Simulation summary

* Ba₄Pd₄LiAg₃Zn₄ (R3m): PET-OMat-S (machine-learned potential) modulus of rigidity (Hill average) 16.34 GPa, Young's modulus (Voigt–Reuss–Hill average) 43.22 GPa, c11 77.84 GPa, c12 39.72 GPa, c13 21.32 GPa, c33 56.02 GPa
* SnGeTeS₃ (P1): PET-MAD-S 1.6+D3(BJ) (machine-learned potential) modulus of rigidity (Hill average) 12.85 GPa, Young's modulus (Voigt–Reuss–Hill average) 32.23 GPa, highest Γ-point phonon frequency of the simulation cell 375.2 cm^-1, energy of mixing ΔE_mix (reference states: SnGeS₄ and SnGeTe₄, both in space group I4̄) 8.872 meV atom⁻¹, polycrystalline Poisson's ratio ν (Hill average) 0.254, longitudinal wave velocity of the polycrystalline aggregate 3.075 km s⁻¹
* KPbP (P6₃mc): SevenNet-0 (machine-learned potential) modulus of rigidity (Hill average) 9.46 GPa, Young's modulus (Voigt–Reuss–Hill average) 23.98 GPa, c11 33.39 GPa, c12 11.11 GPa, c13 11.17 GPa, c33 23.27 GPa
* Ca2Pd3Sn2 (R3m): SevenNet-0 (machine-learned potential) modulus of rigidity (Hill average) 20.83 GPa, Young's modulus (Voigt–Reuss–Hill average) 56.42 GPa, c11 97.85 GPa, c12 56.57 GPa, c13 47.78 GPa, c33 84.28 GPa
* Zr2ZnO (Cmcm): MACE-MPA-0 (machine-learned potential) modulus of rigidity (Hill average) 59.51 GPa, Young's modulus (Voigt–Reuss–Hill average) 156.7 GPa, polycrystalline Poisson's ratio ν (Hill average) 0.317, longitudinal wave velocity of the polycrystalline aggregate 5.671 km s⁻¹, polycrystalline shear wave velocity 2.935 km s⁻¹, elastic-constant Debye temperature TD 389.4 K
* Zr₄TiZn (P4/mmm): MACE-MPA-0 (machine-learned potential) (remark: doubtful: it relaxed to a cell whose proportions differ from the given one's by over 8%) modulus of rigidity (Hill average) 29.07 GPa, Young's modulus (Voigt–Reuss–Hill average) 79.16 GPa, c11 123.2 GPa, c12 67.03 GPa, c13 92.62 GPa, c33 113.0 GPa
* Cd₂GeSe₄ (I4̄2m): DFT-PBEsol modulus of rigidity (Hill average) 13.18 GPa, Young's modulus (Voigt–Reuss–Hill average) 34.32 GPa, c11 42.51 GPa, c12 16.91 GPa, c13 25.66 GPa
* AuAg₄ (R3̄m): EAM (force field) modulus of rigidity (Hill average) 31.48 GPa, Young's modulus (Voigt–Reuss–Hill average) 86.20 GPa, c11 168.2 GPa, c12 91.27 GPa, c13 75.54 GPa, c33 167.8 GPa
* SrAg₂SeTe (P3m1): MACE-MPA-0 (machine-learned potential) modulus of rigidity (Hill average) 12.10 GPa, Young's modulus (Voigt–Reuss–Hill average) 33.04 GPa, c11 65.65 GPa, c12 31.83 GPa, c13 26.49 GPa, c33 66.29 GPa
* Ti₂Ru₃Sb₂ (R3m): SevenNet-0 (machine-learned potential) modulus of rigidity (Hill average) 27.86 GPa, Young's modulus (Voigt–Reuss–Hill average) 79.07 GPa, c11 218.3 GPa, c12 153.1 GPa, c13 136.3 GPa, c33 186.4 GPa
* Al₃B₂P₅ (Imm2): DFT-PBEsol modulus of rigidity (Hill average) 66.48 GPa, Young's modulus (Voigt–Reuss–Hill average) 164.8 GPa, polycrystalline Poisson's ratio ν (Hill average) 0.239, Vickers hardness (empirical model) 10.04 GPa, longitudinal wave velocity of the polycrystalline aggregate 8.651 km s⁻¹, polycrystalline shear wave velocity 5.065 km s⁻¹
* Ca₃Ag₂ (P4/mbm): PET-OMat-S (machine-learned potential) modulus of rigidity (Hill average) 13.50 GPa, Young's modulus (Voigt–Reuss–Hill average) 35.07 GPa, c11 45.82 GPa, c12 20.36 GPa, c13 23.98 GPa, c33 35.18 GPa
* AgZnCdTlS4 (I-4): DFT-r2SCAN modulus of rigidity (Hill average) 17.81 GPa, Young's modulus (Voigt–Reuss–Hill average) 48.74 GPa, highest Γ-point phonon frequency of the simulation cell 299.4 cm^-1, polycrystalline Poisson's ratio ν (Hill average) 0.369, longitudinal wave velocity of the polycrystalline aggregate 3.988 km s⁻¹, polycrystalline shear wave velocity 1.819 km s⁻¹
* SnHfSi2O7 (C2): DFT-PBEsol modulus of rigidity (Hill average) 62.45 GPa, Young's modulus (Voigt–Reuss–Hill average) 160.1 GPa, polycrystalline Poisson's ratio ν (Hill average) 0.282
* CoNi2Ga3 (P4/mmm): SevenNet-0 (machine-learned potential) modulus of rigidity (Hill average) 29.71 GPa, Young's modulus (Voigt–Reuss–Hill average) 83.87 GPa, c11 167.4 GPa, c12 153.6 GPa, c13 150.4 GPa, c33 177.7 GPa
* Rb₂Na₄AsP (Pmm2): PET-MAD-S 1.6 (machine-learned potential) modulus of rigidity (Hill average) 10.17 GPa, Young's modulus (Voigt–Reuss–Hill average) 25.40 GPa, highest Γ-point phonon frequency of the simulation cell 224.8 cm^-1, energy of mixing ΔE_mix (reference states: RbNa₂P and RbNa₂As, both in space group Pmmn) 1.000 meV atom⁻¹, polycrystalline Poisson's ratio ν (Hill average) 0.249, longitudinal wave velocity of the polycrystalline aggregate 3.466 km s⁻¹
* Rh3Al4 (R-3m): MACE-MPA-0 (machine-learned potential) modulus of rigidity (Hill average) 82.50 GPa, Young's modulus (Voigt–Reuss–Hill average) 210.9 GPa, c11 283.4 GPa, c12 106.3 GPa, c13 93.83 GPa, c33 274.4 GPa
* Ba₂AgO₂F (R3̄m): DFT-PBEsol modulus of rigidity (Hill average) 12.86 GPa, Young's modulus (Voigt–Reuss–Hill average) 35.55 GPa, c11 78.32 GPa, c12 51.33 GPa, c13 38.75 GPa, c33 54.87 GPa
* InGa2BP4 (Pm): DFT-PBEsol modulus of rigidity (Hill average) 54.56 GPa, Young's modulus (Voigt–Reuss–Hill average) 136.2 GPa, energy of mixing ΔE_mix (reference states: Ga₃BP₄ and In₃BP₄, both in space group Pmm2) 22.75 meV atom⁻¹, polycrystalline Poisson's ratio ν (Hill average) 0.248, Vickers hardness (empirical model) 8.238 GPa, longitudinal wave velocity of the polycrystalline aggregate 6.161 km s⁻¹
* RaSr3S4 (Cmmm): PET-MAD-S 1.6 (machine-learned potential) modulus of rigidity (Hill average) 31.70 GPa, Young's modulus (Voigt–Reuss–Hill average) 79.41 GPa, polycrystalline Poisson's ratio ν (Hill average) 0.252
* Cd2ZnSeTe2 (I-4m2): Stillinger-Weber (force field) modulus of rigidity (Hill average) 22.58 GPa, Young's modulus (Voigt–Reuss–Hill average) 58.68 GPa, c11 82.44 GPa, c12 28.01 GPa, c13 36.23 GPa, c33 72.96 GPa
* Sr₂Ag₂In (C2/c): PET-MAD-S 1.6 (machine-learned potential) modulus of rigidity (Hill average) 14.08 GPa, Young's modulus (Voigt–Reuss–Hill average) 37.35 GPa, polycrystalline Poisson's ratio ν (Hill average) 0.326, longitudinal wave velocity of the polycrystalline aggregate 3.042 km s⁻¹, polycrystalline shear wave velocity 1.545 km s⁻¹, elastic-constant Debye temperature TD 168.8 K
* HfW₃Mo₄N₈ (Pm): PET-OMAD-S (machine-learned potential) modulus of rigidity (Hill average) 197.2 GPa, Young's modulus (Voigt–Reuss–Hill average) 493.9 GPa, polycrystalline Poisson's ratio ν (Hill average) 0.252
* Cu₂SiSeTe₂ (Cmc2₁): DFT-PBEsol modulus of rigidity (Hill average) 26.85 GPa, Young's modulus (Voigt–Reuss–Hill average) 70.74 GPa, polycrystalline Poisson's ratio ν (Hill average) 0.317, longitudinal wave velocity of the polycrystalline aggregate 4.185 km s⁻¹, polycrystalline shear wave velocity 2.165 km s⁻¹
* Li₂MgCoN₂ (R3m): DFT-r2SCAN (remark: not the ground state) modulus of rigidity (Hill average) 83.95 GPa, Young's modulus (Voigt–Reuss–Hill average) 203.9 GPa, c11 230.2 GPa, c12 57.76 GPa, c13 70.14 GPa, c33 213.1 GPa
* Rb2Ag2HfTe4 (C222): DFT-r2SCAN modulus of rigidity (Hill average) 9.89 GPa, Young's modulus (Voigt–Reuss–Hill average) 25.46 GPa, polycrystalline Poisson's ratio ν (Hill average) 0.287, longitudinal wave velocity of the polycrystalline aggregate 2.432 km s⁻¹, polycrystalline shear wave velocity 1.330 km s⁻¹, elastic-constant Debye temperature TD 134.4 K
* Cs₂InBr₅ (I4mm): SG4 modulus of rigidity (Hill average) 3.36 GPa, Young's modulus (Voigt–Reuss–Hill average) 8.78 GPa, c11 11.23 GPa, c12 4.97 GPa, c13 6.12 GPa, c33 11.65 GPa
* LaAuCuPt (Cmc21): PET-MAD-S 1.6 (machine-learned potential) modulus of rigidity (Hill average) 24.75 GPa, Young's modulus (Voigt–Reuss–Hill average) 68.22 GPa, highest Γ-point phonon frequency of the simulation cell 186.7 cm^-1, energy of mixing ΔE_mix (reference states: LaAuCu₂ and LaAuPt₂, both in space group Cmcm) -75.77 meV atom⁻¹, polycrystalline Poisson's ratio ν (Hill average) 0.378, longitudinal wave velocity of the polycrystalline aggregate 3.208 km s⁻¹
* TaRhCu₄ (F4̄3m): PET-OMAD-S (machine-learned potential) modulus of rigidity (Hill average) 80.61 GPa, Young's modulus (Voigt–Reuss–Hill average) 214.0 GPa, c11 325.9 GPa, c12 146.7 GPa, c44 75.11 GPa, polycrystalline Poisson's ratio ν (Hill average) 0.327
* Th₄N₂Bi₂SO (C222): DFT-PBEsol modulus of rigidity (Hill average) 34.15 GPa, Young's modulus (Voigt–Reuss–Hill average) 90.59 GPa, highest Γ-point phonon frequency of the simulation cell 496.2 cm^-1, energy of mixing ΔE_mix (reference states: Th₂NBiO and Th₂NBiS, both in space group I4̄m2) -24.95 meV atom⁻¹, polycrystalline Poisson's ratio ν (Hill average) 0.326, longitudinal wave velocity of the polycrystalline aggregate 3.568 km s⁻¹
* RbTlIn2Cl4 (P2/m): DFT-r2SCAN modulus of rigidity (Hill average) 6.09 GPa, Young's modulus (Voigt–Reuss–Hill average) 16.66 GPa, highest Γ-point phonon frequency of the simulation cell 149.2 cm^-1, polycrystalline Poisson's ratio ν (Hill average) 0.367, longitudinal wave velocity of the polycrystalline aggregate 2.661 km s⁻¹, polycrystalline shear wave velocity 1.222 km s⁻¹
* Cd₃ZnSSe₃ (Amm2): DFT-PBEsol modulus of rigidity (Hill average) 18.04 GPa, Young's modulus (Voigt–Reuss–Hill average) 48.88 GPa, polycrystalline Poisson's ratio ν (Hill average) 0.354, longitudinal wave velocity of the polycrystalline aggregate 3.849 km s⁻¹, polycrystalline shear wave velocity 1.828 km s⁻¹, elastic-constant Debye temperature TD 207.1 K